Simulation summary

With ωB97M-V/SMD//B3LYP-D4, we obtain for the aqueous cleavage of the Si-Si bond of SiH(OH)-SiH2 in the ring SiH(OH)(SiH2)3 (a cluster model of amorphous silicon) by F⁻ (3 further explicit waters, etchant at 1 mol/L, associative path) (remark: this method missed its lab check) a Gibbs energy barrier at 25 °C (largest rise from the reactants or any minimum reached first) of 34.3 kJ/mol, a log10 of the Eyring rate per bond in s⁻¹ (25 °C, 1 mol/L of etchant) of 6.8 and a log10 of the second-order Eyring rate constant per bond in L mol⁻¹ s⁻¹ (25 °C, dilute limit) of 6.8.
With ωB97M-V/SMD//B3LYP-D4, we obtain for the aqueous cleavage of the Si-H bond of Si(SiH3)(PH2)(OH)-H (a cluster model of silicon with phosphorus) by HF2⁻ (3 further explicit waters, etchant at 1 mol/L, associative path) (remark: this method missed its lab check) a Gibbs energy barrier at 25 °C (largest rise from the reactants or any minimum reached first) of 57.1 kJ/mol, a log10 of the Eyring rate per bond in s⁻¹ (25 °C, 1 mol/L of etchant) of 2.8 and a log10 of the second-order Eyring rate constant per bond in L mol⁻¹ s⁻¹ (25 °C, dilute limit) of 2.8.
With ωB97M-V/C-PCM//B3LYP-D4, we obtain for the aqueous reaction Si(NH2)(OH)2-OSiH3 + H2O (Si-O bond cleavage, silicon oxynitride cluster model) (3 further explicit waters, in pure water, associative path) (remark: this method missed its lab check; probably overstates the barrier, as another protonated group would leave first) a Gibbs energy barrier at 25 °C (largest rise from the reactants or any minimum reached first) of 70.6 kJ/mol and a log10 of the Eyring rate per bond in s⁻¹ (25 °C, in pure water) of 0.4.
Calculations on the aqueous oxidation of the Si-Si bond of SiH3-SiH3 (a cluster model of silicon) by H2O2 (3 further explicit waters, etchant at 1 mol/L, multistep oxidation) with ωB97M-V/C-PCM//B3LYP-D4 (remark: this method missed its lab check) yield a Gibbs energy barrier at 25 °C (largest rise from the reactants or any minimum reached first) of 144.6 kJ/mol and a log10 of the Eyring rate per bond in s⁻¹ (25 °C, 1 mol/L of etchant) of -12.5.
Calculations on Si–N bond cleavage by HF together with H3O⁺ in the silicon nitride cluster model Si(NH2)F2-N(SiH3)2 in aqueous solution (3 further explicit waters, etchant at 1 mol/L, its parts already together, an alternative to the lowest path found, associative path) with ωB97M-V/C-PCM//B3LYP-D4 (remark: this method missed its lab check; ωB97M-V's Si-N barriers are far below those from measured etch rates) yield a Gibbs energy barrier at 25 °C (largest rise from the reactants or any minimum reached first) of 50.4 kJ/mol.
Calculations on the breaking of the germanium-germanium bond in GeH2(GeH3)-GeH3 (a molecular model of germanium) by liquid water (3 further explicit waters, in pure water, an alternative to the lowest path found, direct path with no adduct) with r2SCAN-D4/SMD//B3LYP-D4 (remark: this method missed its lab check; the vibrations don't confirm a saddle; ωB97M-V's barriers for Ge and SiGe are far above those from measured etch rates) yield a Gibbs energy barrier at 25 °C (largest rise from the reactants or any minimum reached first) of 165.3 kJ/mol.
With ωB97M-V/C-PCM//B3LYP-D4, we obtain for the aqueous cleavage of the Si-O bond of Si(OH)2-O in the ring Si(OH)2O(SiH2O)4 (a cluster model of SiO2) by water (3 further explicit waters, in pure water, associative path) (remark: this method missed its lab check) a Gibbs energy barrier at 25 °C (largest rise from the reactants or any minimum reached first) of 90.3 kJ/mol and a log10 of the Eyring rate per bond in s⁻¹ (25 °C, in pure water) of -3.0.
Calculations on the Si–O bond-breaking reaction in aqueous H3PO4 etching of As-doped oxide, modeled by the Si(OH)3-OAs(OH)2 cluster (3 further explicit waters, etchant at 1 mol/L, an alternative to the lowest path found, associative path) with ωB97M-V/SMD//B3LYP-D4 (remark: this method missed its lab check) yield a Gibbs energy barrier at 25 °C (largest rise from the reactants or any minimum reached first) of 73.6 kJ/mol.
Calculations on Si-F cleavage by H2O(l) in Si(OH)2F-F (3 further explicit waters, in pure water, an alternative to the lowest path found, associative path) with ωB97M-V/SMD//B3LYP-D4 (remark: this method missed its lab check) yield a Gibbs energy barrier at 25 °C (largest rise from the reactants or any minimum reached first) of 51.4 kJ/mol.
With PBE0-D3(BJ)/SMD//B3LYP-D4, we obtain for the aqueous cleavage of the Si-O bond of Si(OSi(OH)3)2(OH)-OSi(OH)3 (a cluster model of SiO2) by OH⁻ (3 further explicit waters, etchant at 1 mol/L, an alternative to the lowest path found, associative path) (remark: this method missed its lab check) a Gibbs energy barrier at 25 °C (largest rise from the reactants or any minimum reached first) of 76.9 kJ/mol.
Calculations on Si–Si bond oxidation in SiH2(OH)-SiH(SiH3)2 (Si cluster model) by aqueous HO2⁻ (3 further explicit waters, etchant at 1 mol/L, multistep oxidation) with PBE0-D3(BJ)/SMD//B3LYP-D4 (remark: this method missed its lab check) yield a Gibbs energy barrier at 25 °C (largest rise from the reactants or any minimum reached first) of 38.8 kJ/mol and a log10 of the Eyring rate per bond in s⁻¹ (25 °C, 1 mol/L of etchant) of 6.0.
Calculations on OH⁻-induced Si–C bond scission in Si(OSiH3)(OH)2–CH3 (low-k OSG cluster model) in aqueous solution (3 further explicit waters, etchant at 1 mol/L, associative path) with r2SCAN-D4/SMD//B3LYP-D4 (remark: this method missed its lab check; B3LYP-D4 and ωB97M-V disagree, so the saddle may be misplaced) yield a Gibbs energy barrier at 25 °C (largest rise from the reactants or any minimum reached first) of 131.7 kJ/mol and a log10 of the Eyring rate per bond in s⁻¹ (25 °C, 1 mol/L of etchant) of -10.3.